Relaxed structures from a DFT study of the reaction Bi(CH3)3(g) → Bi(CH3)2* + CH3* (dissociative adsorption; Bi(CH3)2 goes to the P atom and CH3 to the In atom) at two bonded surface atoms (bare In and bare P) on clean InP(110)

They can include metastable forms, forms that only their symmetry keeps from distorting, and reference structures, such as a clean host or a free molecule. Many lattices were held, and may come from another functional. Learned potentials proposed many of the starting structures, and made any amorphous part.

A slab (1 Bi, 3 C, 21 H, 30 In and 30 P atoms), relaxed in r2SCAN+rVV10 with the first 24 atoms held:
85
Lattice="12.4857 0 0 0 11.7716 0 0 0 27.5" pbc="T T F"
H 0 1.01 6
H 4.162 1.01 6
H 8.324 1.01 6
H 0 6.896 6
H 4.162 6.896 6
H 8.324 6.896 6
H 2.081 3.589 6.261
H 6.243 3.589 6.261
H 10.405 3.589 6.261
H 2.081 9.475 6.261
H 6.243 9.475 6.261
H 10.405 9.475 6.261
In 0 0 7.429
In 4.162 0 7.429
In 8.324 0 7.429
P 2.081 4.414 7.429
P 6.243 4.414 7.429
P 10.405 4.414 7.429
In 0 5.886 7.429
In 4.162 5.886 7.429
In 8.324 5.886 7.429
P 2.081 10.3 7.429
P 6.243 10.3 7.429
P 10.405 10.3 7.429
P -0.001 1.392 9.529
P 4.163 1.392 9.53
P 8.324 1.389 9.534
In 2.081 2.869 9.483
In 6.244 2.867 9.482
In 10.404 2.868 9.484
P 0 7.274 9.533
P 4.162 7.271 9.536
P 8.324 7.274 9.534
In 2.082 8.747 9.477
In 6.242 8.747 9.477
In 10.405 8.75 9.481
P 2.081 4.303 11.598
P 6.244 4.299 11.604
P 10.403 4.305 11.6
In 0 5.787 11.582
In 4.164 5.784 11.587
In 8.321 5.788 11.585
P 2.083 10.195 11.585
P 6.245 10.18 11.598
P 10.403 10.186 11.598
In 4.171 11.672 11.572
In 8.321 11.671 11.581
In 12.482 11.672 11.572
P 12.484 1.398 13.648
P 4.164 1.395 13.652
P 8.323 1.39 13.664
P 0.002 7.272 13.667
P 4.16 7.275 13.668
P 8.325 7.274 13.675
In 2.08 8.751 13.728
In 2.082 2.869 13.752
In 6.243 2.868 13.764
In 10.402 2.869 13.753
In 6.241 8.744 13.755
In 10.409 8.747 13.751
In 8.324 5.382 15.339
In 4.174 11.283 15.311
In 8.326 11.273 15.327
In 12.477 11.29 15.308
In 4.158 5.425 15.382
In 12.483 5.419 15.378
P 2.081 10.054 15.94
P 2.079 4.134 15.962
P 6.24 4.147 15.984
P 10.404 4.139 15.978
P 6.243 10.032 15.98
P 10.41 10.034 15.978
H 0.834 7.368 17.076
H 3.251 7.367 17.092
H 0.005 5.988 17.947
H 4.08 6.003 17.983
C 0.373 7.016 18.005
C 3.7 7.027 18.03
H 4.502 7.709 18.315
H 12.042 7.686 18.278
H 1.951 9.724 18.778
Bi 2.025 7.034 19.583
C 2.012 9.285 19.774
H 2.932 9.599 20.269
H 1.152 9.581 20.376

A slab (1 Bi, 3 C, 21 H, 30 In and 30 P atoms), relaxed in r2SCAN+rVV10 with the first 24 atoms held:
85
Lattice="12.4857 0 0 0 11.7716 0 0 0 27.5" pbc="T T F"
H 0 1.01 6
H 4.162 1.01 6
H 8.324 1.01 6
H 0 6.896 6
H 4.162 6.896 6
H 8.324 6.896 6
H 2.081 3.589 6.261
H 6.243 3.589 6.261
H 10.405 3.589 6.261
H 2.081 9.475 6.261
H 6.243 9.475 6.261
H 10.405 9.475 6.261
In 0 0 7.429
In 4.162 0 7.429
In 8.324 0 7.429
P 2.081 4.414 7.429
P 6.243 4.414 7.429
P 10.405 4.414 7.429
In 0 5.886 7.429
In 4.162 5.886 7.429
In 8.324 5.886 7.429
P 2.081 10.3 7.429
P 6.243 10.3 7.429
P 10.405 10.3 7.429
P 0 1.385 9.532
P 4.166 1.381 9.54
P 8.32 1.389 9.534
In 2.085 2.853 9.459
In 6.241 2.868 9.481
In 10.403 2.863 9.482
P 0 7.292 9.521
P 4.166 7.263 9.549
P 8.32 7.272 9.537
In 2.098 8.749 9.483
In 6.237 8.747 9.477
In 10.394 8.75 9.476
P 2.085 4.342 11.529
P 6.247 4.308 11.595
P 10.401 4.312 11.596
In 4.183 5.805 11.634
In 8.319 5.8 11.598
In 12.475 5.801 11.558
P 2.088 10.171 11.612
P 6.245 10.164 11.609
P 10.388 10.19 11.588
In -0.001 11.644 11.562
In 4.172 11.654 11.584
In 8.307 11.677 11.584
P 0 1.391 13.617
In 2.092 2.846 13.583
P 0.006 7.319 13.632
P 4.171 1.387 13.662
P 8.291 1.409 13.657
In 10.393 2.842 13.723
P 8.327 7.266 13.702
In 10.393 8.775 13.75
In 6.212 2.926 13.772
P 4.165 7.189 13.757
In 2.144 8.737 13.779
In 6.208 8.715 13.763
In 12.341 5.445 15.264
In 0.014 11.33 15.341
In 4.173 11.273 15.34
In 8.324 11.291 15.315
In 8.296 5.357 15.358
P 2.082 4.327 15.673
In 4.333 5.785 15.931
P 6.251 4.108 16.012
P 10.391 4.103 15.983
P 6.256 10.037 15.974
P 2.079 10.054 15.986
P 10.416 10.068 15.969
H 4.162 1.888 16.975
Bi 1.411 2.416 17.361
C 3.992 6.955 17.725
H 2.975 7.349 17.721
H 4.694 7.791 17.755
C 3.566 1.932 17.891
H 3.598 0.98 18.424
H 3.964 2.731 18.517
H 4.145 6.324 18.603
H 0.178 4.339 18.994
C 1.127 3.816 19.117
H 1.958 4.52 19.128
H 1.114 3.223 20.032

A slab (1 Bi, 3 C, 21 H, 30 In and 30 P atoms), relaxed in r2SCAN+rVV10 with the first 24 atoms held:
85
Lattice="12.4857 0 0 0 11.7716 0 0 0 27.5" pbc="T T F"
H 0 1.01 6
H 4.162 1.01 6
H 8.324 1.01 6
H 0 6.896 6
H 4.162 6.896 6
H 8.324 6.896 6
H 2.081 3.589 6.261
H 6.243 3.589 6.261
H 10.405 3.589 6.261
H 2.081 9.475 6.261
H 6.243 9.475 6.261
H 10.405 9.475 6.261
In 0 0 7.429
In 4.162 0 7.429
In 8.324 0 7.429
P 2.081 4.414 7.429
P 6.243 4.414 7.429
P 10.405 4.414 7.429
In 0 5.886 7.429
In 4.162 5.886 7.429
In 8.324 5.886 7.429
P 2.081 10.3 7.429
P 6.243 10.3 7.429
P 10.405 10.3 7.429
P 4.161 1.392 9.531
P 8.324 1.391 9.532
P 12.481 1.392 9.531
In 2.077 2.865 9.481
In 6.244 2.865 9.482
In 10.402 2.87 9.484
P -0.001 7.276 9.536
P 4.162 7.272 9.531
P 8.324 7.274 9.535
In 2.083 8.749 9.48
In 6.242 8.747 9.477
In 10.404 8.752 9.482
P 2.077 4.301 11.596
P 6.243 4.297 11.602
P 10.402 4.303 11.604
In -0.001 5.788 11.585
In 4.162 5.777 11.575
In 8.318 5.787 11.585
P 2.077 10.195 11.591
P 6.243 10.188 11.594
P 10.398 10.189 11.6
In 4.164 11.674 11.576
In 8.317 11.679 11.581
In 12.479 11.673 11.574
P 4.16 7.271 13.634
P 0.001 1.389 13.659
P 4.166 1.398 13.66
P 8.311 1.395 13.67
P 0.001 7.271 13.679
P 8.321 7.271 13.675
In 2.088 8.743 13.73
In 6.235 8.741 13.738
In 10.404 8.742 13.748
In 2.085 2.872 13.754
In 6.234 2.892 13.78
In 10.4 2.859 13.755
In 0.003 5.374 15.342
In 8.313 5.381 15.345
In 4.174 11.282 15.312
In 8.329 11.269 15.319
In 12.479 11.273 15.315
In 4.153 5.524 15.457
P 2.086 4.136 15.965
P 10.4 4.14 15.982
P 6.224 4.167 15.996
P 2.089 10.04 15.956
P 6.243 10.024 15.971
P 10.407 10.024 15.979
H 0.891 7.747 17.839
Bi 3.617 7.122 18.041
H 1.071 6.103 18.552
C 1.427 7.135 18.564
H 3.842 9.835 18.663
C 4.23 8.961 19.184
H 5.318 8.99 19.221
H 3.759 4.686 19.406
H 1.322 7.559 19.563
H 5.268 5.585 19.716
C 4.182 5.658 19.66
H 3.803 8.875 20.183
H 3.776 6.014 20.607

A slab (1 Bi, 3 C, 21 H, 30 In and 30 P atoms), relaxed in r2SCAN+rVV10 with the first 24 atoms held:
85
Lattice="12.4857 0 0 0 11.7716 0 0 0 27.5" pbc="T T F"
H 0 1.01 6
H 4.162 1.01 6
H 8.324 1.01 6
H 0 6.896 6
H 4.162 6.896 6
H 8.324 6.896 6
H 2.081 3.589 6.261
H 6.243 3.589 6.261
H 10.405 3.589 6.261
H 2.081 9.475 6.261
H 6.243 9.475 6.261
H 10.405 9.475 6.261
In 0 0 7.429
In 4.162 0 7.429
In 8.324 0 7.429
P 2.081 4.414 7.429
P 6.243 4.414 7.429
P 10.405 4.414 7.429
In 0 5.886 7.429
In 4.162 5.886 7.429
In 8.324 5.886 7.429
P 2.081 10.3 7.429
P 6.243 10.3 7.429
P 10.405 10.3 7.429
P 4.161 1.393 9.53
P 8.327 1.39 9.531
P 12.483 1.391 9.533
In 2.078 2.866 9.484
In 6.246 2.864 9.478
In 10.404 2.869 9.484
P 0.001 7.275 9.534
P 4.162 7.271 9.531
P 8.326 7.273 9.537
In 2.084 8.749 9.479
In 6.242 8.746 9.475
In 10.407 8.75 9.481
P 2.076 4.3 11.602
P 6.244 4.296 11.594
P 10.405 4.302 11.605
In 0 5.788 11.582
In 4.161 5.775 11.574
In 8.321 5.785 11.587
P 2.08 10.19 11.594
P 6.245 10.194 11.586
P 10.411 10.186 11.599
In 0.003 11.679 11.582
In 4.161 11.675 11.574
In 8.33 11.67 11.574
P 4.165 7.265 13.634
P 0.016 1.393 13.674
P 4.157 1.4 13.655
P 8.328 1.388 13.656
P 0.003 7.272 13.673
P 8.32 7.27 13.68
In 2.092 8.739 13.737
In 6.233 8.744 13.723
In 10.404 8.741 13.747
In 2.09 2.895 13.779
In 6.243 2.867 13.75
In 10.413 2.859 13.757
In 0.015 5.386 15.345
In 8.325 5.373 15.343
In 4.142 11.285 15.305
In 8.332 11.273 15.314
In 12.481 11.264 15.321
In 4.18 5.516 15.458
P 6.23 10.048 15.943
P 6.246 4.126 15.96
P 10.415 4.143 15.982
P 2.103 4.169 15.998
P 2.081 10.02 15.971
P 10.401 10.021 15.979
H 7.553 7.668 17.502
Bi 4.835 7.151 17.993
C 7.057 7.224 18.366
H 7.402 6.205 18.548
H 4.619 9.852 18.646
H 7.232 7.848 19.244
H 3.145 9.008 19.209
C 4.232 8.976 19.163
H 4.862 4.715 19.359
C 4.442 5.677 19.653
H 3.367 5.58 19.805
H 4.667 8.882 20.158
H 4.922 6.04 20.562

A slab (1 Bi, 3 C, 21 H, 30 In and 30 P atoms), relaxed in r2SCAN+rVV10 with the first 24 atoms held:
85
Lattice="12.4857 0 0 0 11.7716 0 0 0 27.5" pbc="T T F"
H 0 1.01 6
H 4.162 1.01 6
H 8.324 1.01 6
H 0 6.896 6
H 4.162 6.896 6
H 8.324 6.896 6
H 2.081 3.589 6.261
H 6.243 3.589 6.261
H 10.405 3.589 6.261
H 2.081 9.475 6.261
H 6.243 9.475 6.261
H 10.405 9.475 6.261
In 0 0 7.429
In 4.162 0 7.429
In 8.324 0 7.429
P 2.081 4.414 7.429
P 6.243 4.414 7.429
P 10.405 4.414 7.429
In 0 5.886 7.429
In 4.162 5.886 7.429
In 8.324 5.886 7.429
P 2.081 10.3 7.429
P 6.243 10.3 7.429
P 10.405 10.3 7.429
P 4.162 1.391 9.531
P 8.323 1.39 9.533
P 12.483 1.393 9.53
In 2.08 2.867 9.482
In 6.242 2.866 9.48
In 10.402 2.868 9.483
P -0.001 7.274 9.534
P 4.161 7.271 9.536
P 8.323 7.275 9.533
In 2.081 8.747 9.477
In 6.241 8.747 9.478
In 10.405 8.75 9.481
P 2.079 4.302 11.597
P 6.241 4.301 11.599
P 10.4 4.306 11.599
In -0.001 5.786 11.582
In 4.16 5.785 11.587
In 8.318 5.79 11.582
P 2.08 10.191 11.588
P 6.243 10.18 11.598
P 10.402 10.186 11.598
In 4.167 11.669 11.573
In 8.32 11.671 11.577
In 12.481 11.671 11.571
P 12.48 1.394 13.649
P 4.162 1.393 13.651
P 8.322 1.388 13.662
In 2.078 2.864 13.75
P 4.159 7.273 13.67
P 8.322 7.272 13.675
P 12.484 7.273 13.667
In 2.078 8.748 13.733
In 6.242 2.866 13.754
In 10.4 2.868 13.751
In 6.239 8.744 13.754
In 10.405 8.746 13.751
In 8.322 5.38 15.337
In 4.171 11.282 15.311
In 8.323 11.272 15.324
In 12.475 11.285 15.311
In 4.16 5.417 15.376
In 12.484 5.418 15.375
P 2.079 10.051 15.947
P 2.079 4.131 15.957
P 6.241 4.139 15.978
P 10.404 4.139 15.976
P 6.24 10.032 15.98
P 10.406 10.032 15.978
H 0.86 7.33 17.104
H 3.281 7.326 17.102
H 0.025 5.944 17.96
H 4.121 5.948 17.963
C 0.406 6.967 18.032
C 3.737 6.969 18.03
H 4.54 7.649 18.323
H 12.087 7.641 18.327
H 2.062 9.647 18.828
Bi 2.072 6.945 19.593
C 2.076 9.192 19.819
H 1.192 9.49 20.386
H 2.975 9.489 20.36
